Calculated properties

When Ti3Ni3GeSi2 (space group P-62m) is calculated with MACE-MPA-0 (machine-learned potential), the stiffness matrix element C44 is 112.8 GPa, the ν (Hill average) is 0.294, the longitudinal wave velocity of the polycrystalline aggregate is 6.323 km/s, the isotropic aggregate VS is 3.417 km/s and the elastic Debye temperature θD is 476.6 K.
We ran HSE06 on the (101) MnIr2Al3 surface (space group P4/mmm) (11.2 Å thick) and found that its calculated E_gap is 0.00 eV.
We ran PBEsol on V_O^0 (site 4 of 4) in SrGa4O7 (space group Pmn21) (48 atoms/cell) and found that its calculated widest band gap in the vicinity of the Fermi level is 2.321 eV and its calculated gap between the highest occupied and lowest unoccupied levels is 2.321 eV.
We ran HISS on H_i^0 in La2H5 (space group I41/amd) (28 atoms/cell) and found that its DOS near EF (about ±0.4 eV) is 0.115 states/eV per atom.
We ran GAM on Ba4CuAgAu2O8 (space group I4/mmm) and found that its formation energy from the elements is -1.24 eV per atom.
We ran PBEsol on V_Al^0 (next to 4 As) in Ga3Al2PAs4 (space group P1) (30 atoms/cell) (remark: doubtful) and found that its net μ_spin per cell is 0.129 Bohr magnetons and its maximum spin magnetic moment on a single atom is 0.018 Bohr magnetons.
When Nb2Sn2Te5SSe2 (space group Cm) is calculated with r²SCAN-L (remark: doubtful: it includes the strain energy of another functional's geometry), the formation energy from the elements is -0.43 eV per atom.
When Mg2PbSe2Te (space group Cmc21) is calculated with SevenNet-0 (machine-learned potential), the volume is 32.7 Å³ per atom.
We ran r2SCAN on the (110) SrMgLaIn surface (space group P4mm) (11.1 Å thick) and found that its ⟨dNN⟩ is 3.341 Å, its film thickness (nucleus to nucleus) is 9.234 Å and its shortest interatomic distance is 3.234 Å.
When Ti5PtZn2 (space group I4/mmm) is calculated with HISS, the DOS near EF (about ±0.2 eV) is 0.851 states/eV per atom.
When Au_Zr^0 (11-fold site) in Zr6AuBi2 (space group P31m) (27 atoms/cell) is calculated with HSE06, the DOS near EF (about ±0.4 eV) is 0.577 states/eV per atom.
We ran LDA on KAuTe2 (space group P4/mbm) (remark: doubtful) and found that its directional harmonic mean hole mass ⟨1/mh*⟩⁻¹ is 1.442 m₀.
When Cu substituting for Ag in MgAgSn (space group I4/mmm) (1 in 10) is calculated with r²SCAN+rVV10, the DOS near EF (about ±0.4 eV) is 0.342 states/eV per atom.
We ran HISS on KFeAgF6 (space group C2) and found that its calculated widest band gap in the vicinity of the Fermi level is 4.232 eV, its calculated gap between the highest occupied and lowest unoccupied levels is 4.232 eV and its maximum spin magnetic moment on a single atom is 4.262 Bohr magnetons.
When Al substituting for Si (4-fold site) in CoPdGe2Si2 (space group R3m) (1 in 8) is calculated with SG4, the DOS near EF (about ±0.4 eV) is 0.295 states/eV per atom.
When the (100) surface of Pt2NiZn (space group I4/mmm) (3.9 Å film) is calculated with r2SCAN, the E_vac − EF is 5.08 eV.